Q: What does r²SCAN give for MoCr2 (Fd-3m)?
A: The ΔEf is 0.30 eV atom⁻¹.